Computed values

[DFT-PBEsol] AlGa3N3P [P3m1]: electronic density of states near the Fermi level (within about 0.2 eV) = 0.061 states/eV per atom
[DFT (r2SCAN)] Hg3SeTe2 [P-3m1] (remark: doubtful: it includes the strain energy of another functional's geometry): formation energy from the elements = -0.04 eV atom⁻¹
[DFT-PBEsol] As2Ga3In3N4 [Cm], +1% biaxial strain in the (001) plane: cell parameter a = 13.58 Å, lattice parameter b = 3.572 Å, c-axis lattice parameter = 8.684 Å, ρ_calc = 6.218 g/cm^3, average nearest-neighbor distance = 2.105 Å, minimum distance from Ga to its nearest neighbors = 1.931 Å
[DFT-PBE] Au3Cu4PdSn4 [Amm2], -2.25% uniaxial strain along [100] (remark: doubtful): E(ε) − E(0) = 3.928 meV atom⁻¹
[PET-OMat-S (machine-learned potential)] BaCaIN [Pmm2], at 4 GPa: volume = 30.8 Å³ per atom
[GFN1-xTB (tight binding)] BP [P63/mmc] (remark: doubtful: it relaxed to a cell whose proportions differ from the given one's by over 8%): electronic density of states near the Fermi level (within about 0.2 eV) = 0.459 states/eV per atom, ⟨v_F⟩ = 8.669 10⁵ m/s, total energy per atom referenced to the zinc-blende (B3) structure = 1081 meV atom⁻¹
[DFT-PBE] InN5Sc2Y2 [R-3m]: hole effective mass (harmonic mean over directions) = 0.419 m0
[DFT-PBEsol] Ti2CoCu [P4/mmm]: electronic density of states near the Fermi level (within about 0.2 eV) = 1.266 states/eV per atom, ⟨v_F⟩ = 2.339 10⁵ m/s, spin polarization ratio near the Fermi energy = 0.56 %
[DFT-PBEsol] Cd2SeTe [P3m1], -1.6% biaxial strain in the (0001) plane: cell parameter a = 4.362 Å, c-axis lattice parameter = 7.355 Å, ρ_calc = 5.910 g/cm^3, average nearest-neighbor distance = 2.661 Å, minimum distance from Te to its nearest neighbors = 2.750 Å, maximum first-shell Te–neighbour separation r_max = 2.796 Å
[rSCAN] C2RuTa [P-6]: computed VBM–CBM gap = 0.00 eV
[DFT-PBE] TiVO4 [I-4m2], started as F222: formation energy from the elements = -2.68 eV atom⁻¹
[DFT-PBEsol] CoNi3Si2 [P-3m1]: computed VBM–CBM gap = 0.00 eV